RPA, on RPBE's structures run on (001)-oriented MgPt5As surface (#123) finished: adsorption energy of H in the RPA = -0.37 eV, adsorption energy of CO in the RPA = -1.07 eV, adsorption energy of H less that of CO in the RPA = 0.70 eV
r²SCAN run on cubic gadolinium oxide finished: energy of formation = -3.72 eV per atom [experiment: formation enthalpy -1819.6 kJ/mol (298.15 K)]
r2SCAN+rVV10 run on zinc-blende InAs (F-43m), (110) surface finished: surface energy = 0.69 J/m² [experiment: surface energy 0.43 J/m² (single crystal, (110) face, indentation)]
r2SCAN+rVV10 run on holmium niobate (HoNbO4) (#15) (remark: 4f moments left out) finished: net moment = 0.00 μB per atom